Calculated properties

Task: estimate the DFT (r2SCAN) result for hexagonal La23PdAl72 (space group P-6m2, no. 187).
Answer: formation energy -0.44 eV per atom

Q: What does DFT (r2SCAN) give for hexagonal YHgIn (0001) (space group P6_3mc, no. 186)?
A: The surface energy is 1.10 J/m².

Task: estimate the DFT (r2SCAN) result for a neutral V_N center in hexagonal Hf2ZrN (space group P6_3/mmc, no. 194) (N-rich chemical potentials).
Answer: formation energy 3.60 eV

Task: estimate the DFT (r2SCAN) result for rhombohedral TlCaF3 (space group R3m, no. 160).
Answer: volume 17.7 Å³ per atom

Task: estimate the DFT (r2SCAN) result for triclinic BaCa7Nb8O24(O2)4 (space group P1, no. 1).
Answer: shear modulus 34 GPa and Young's modulus 92 GPa

Q: What does DFT (r2SCAN) give for orthorhombic Nd6InSi2 (space group Immm, no. 71) (remark: 4f moments left out; the magnetic order is undecided)?
A: The magnetic moment is 0.05 μB per atom.

Q: What does DFT (r2SCAN) give for cubic Na23Ba6Ag (space group Fm-3m, no. 225)?
A: The bulk modulus is 9 GPa.

Q: What does r2SCAN, initial state alone give for rhombohedral Hf2Te3 (space group R-3, no. 148) (element: Hf)?
A: The mean initial-state estimate of the Hf 4f7/2 binding energy is 15.55 eV and the range of the initial-state estimates of Hf 4f7/2 over the sites is 0.39 eV.